First-principles data

Crystal, Symmetry, System, Functional, Result, observed
CdSe, #154, -, r2SCAN+D3(BJ), density 6.547 g/cm³; mean distance to the nearest neighbour 2.630 Å; lattice constant a 4.130 Å; lattice constant c 9.859 Å; mean distance from the Cd site to its 2 nearest neighbours 2.630 Å, "CdSe (hexagonal, P63mc): density 5.655 g/cm³ (single crystal, 298 K)"
Ga2AgCuPt4, #65, -, DFT-r2SCAN, density 15.46 g/cm³; mean distance to the nearest neighbour 2.685 Å; lattice constant a 5.723 Å; lattice constant b 7.100 Å; lattice constant c 5.771 Å; mean distance from Cu to its 12 nearest neighbours 2.738 Å, -
rocksalt SnTe, -, [110] axis strained uniaxially by +1%, DFT-PBEsol, density 6.608 g/cm³; mean distance to the nearest neighbour 3.135 Å; shortest distance from Sn to its first shell of neighbours 3.135 Å; longest distance from Sn to its first shell of neighbours 3.142 Å; mean transverse strain -0.302 %, unstrained SnTe (Fm-3m): density 6.478 g/cm³
ordered Sr0.5Ca0.5Cl2, #123, "superlattice, 1/1 stacking", DFT-PBEsol, density 2.887 g/cm³; mean distance to the nearest neighbour 2.909 Å; lattice constant a 4.779 Å; lattice constant c 6.787 Å; mean distance from Sr to its 8 nearest neighbours 2.964 Å; mean distance from Ca to its 8 nearest neighbours 2.898 Å, -
ZrLi2Na2O4, #12, -, DFT-r2SCAN, density 3.306 g/cm³; mean distance to the nearest neighbour 2.043 Å; lattice constant a 10.93 Å; lattice constant b 3.223 Å; lattice constant c 7.768 Å; β of the conventional cell 127.8 °, -
IrTaGe, #189, -, DFT-r2SCAN, density 15.90 g/cm³; mean distance to the nearest neighbour 2.539 Å; lattice constant a 6.486 Å; lattice constant c 3.834 Å; mean distance from the Ir site to its 12 nearest neighbours 2.804 Å, -
Sb2CrO2Te3, #139, -, DFT-r2SCAN, density 6.873 g/cm³; mean distance to the nearest neighbour 2.495 Å; lattice constant a 3.901 Å; lattice constant c 22.56 Å; mean distance from the Te site to its first shell of neighbours 2.732 Å, -
MgSiP2, #33, -, DFT-HSE06, density 2.269 g/cm³; mean distance to the nearest neighbour 2.312 Å; lattice constant a 6.571 Å; lattice constant b 8.036 Å; lattice constant c 6.339 Å; mean distance from the Mg site to its 4 nearest neighbours 2.543 Å, "MgSiP2 (chalcopyrite, I-42d): density 2.296 g/cm³ (X-ray)"
Ga4Al2Ca, #139, -, DFT-r2SCAN, density 4.743 g/cm³; mean distance to the nearest neighbour 2.749 Å; lattice constant a 7.165 Å; lattice constant c 5.086 Å; mean distance from the Al site to its 10 nearest neighbours 2.824 Å, -
Ti2RhPtAl2, P-6m2, -, DFT-PBEsol, density 8.445 g/cm³; mean distance to the nearest neighbour 2.543 Å; lattice constant a 4.412 Å; lattice constant c 5.223 Å; mean distance from the Al site to its 11 nearest neighbours 2.731 Å, -
Zn2CuTi3, #99, -, DFT-PBEsol, density 6.398 g/cm³; mean distance to the nearest neighbour 2.671 Å; lattice constant a 2.800 Å; lattice constant c 11.19 Å; mean distance from the Cu site to its 14 nearest neighbours 2.798 Å, -
MnCuAl, P4/nmm, -, DFT-PBEsol, density 6.901 g/cm³; mean distance to the nearest neighbour 2.451 Å; lattice constant a 2.829 Å; lattice constant c 8.747 Å; mean distance from the Cu site to its 14 nearest neighbours 2.657 Å, -
Al5Nb, #182, -, DFT-r2SCAN, density 3.933 g/cm³; mean distance to the nearest neighbour 2.787 Å; lattice constant a 4.976 Å; lattice constant c 8.968 Å; mean distance from the Nb site to its 12 nearest neighbours 2.829 Å, -
InGa3P4, P3m1, -, DFT-r2SCAN, density 4.307 g/cm³; mean distance to the nearest neighbour 2.384 Å; lattice constant a 3.920 Å; lattice constant c 12.98 Å; mean distance from the P site to its 4 nearest neighbours 2.413 Å, -
HfTi2S6, C2/m, -, r2SCAN+D3(BJ), density 4.256 g/cm³; mean distance to the nearest neighbour 2.428 Å; lattice constant a 13.01 Å; lattice constant b 3.490 Å; lattice constant c 8.348 Å; β of the conventional cell 106.2 °, -
Au2PtZn4, R-3m, -, DFT-r2SCAN, density 12.45 g/cm³; mean distance to the nearest neighbour 2.590 Å; lattice constant a 4.318 Å; lattice constant c 21.08 Å; mean distance from the Pt site to its 14 nearest neighbours 2.838 Å, -
BaMgLi2V2O8, P-3, -, DFT-HSE06, density 3.961 g/cm³; mean distance to the nearest neighbour 1.848 Å; lattice constant a 5.227 Å; lattice constant c 7.184 Å; mean distance from the Li site to its 4 nearest neighbours 1.993 Å, -
ZrHfCSe, #186, -, DFT-r2SCAN, density 9.258 g/cm³; mean distance to the nearest neighbour 2.427 Å; lattice constant a 3.457 Å; lattice constant c 12.50 Å; mean distance from the Se site to its 6 nearest neighbours 2.781 Å, -
ScYCS, #164, -, DFT-PBEsol, density 4.422 g/cm³; mean distance to the nearest neighbour 2.474 Å; lattice constant a 3.542 Å; lattice constant c 12.30 Å; mean distance from the S site to its 6 nearest neighbours 2.724 Å, -
YInSc2N4, #160, -, DFT-r2SCAN, density 5.811 g/cm³; mean distance to the nearest neighbour 2.300 Å; lattice constant a 3.296 Å; lattice constant c 31.86 Å; mean distance from the Y site to its 6 nearest neighbours 2.374 Å, -
Cu9Au2Ag, #164, -, DFT-r2SCAN, density 11.44 g/cm³; mean distance to the nearest neighbour 2.622 Å; lattice constant a 5.284 Å; lattice constant c 6.448 Å; mean distance from the Ag site to its 12 nearest neighbours 2.642 Å, -
NbCu, P4/mmm, -, DFT-r2SCAN, density 8.790 g/cm³; mean distance to the nearest neighbour 2.750 Å; lattice constant a 2.750 Å; lattice constant c 3.908 Å; mean distance from the Cu site to its 12 nearest neighbours 2.754 Å, -
Ga4InAgTe3SSe4, #8, -, DFT-HSE06, density 5.214 g/cm³; mean distance to the nearest neighbour 2.486 Å; lattice constant a 8.012 Å; lattice constant b 7.976 Å; lattice constant c 12.28 Å; β of the conventional cell 90.91 °, -
WS3, #129, -, DFT-r2SCAN, density 3.845 g/cm³; mean distance to the nearest neighbour 2.214 Å; lattice constant a 6.332 Å; lattice constant c 6.032 Å; mean distance from S to its nearest neighbour 2.248 Å, -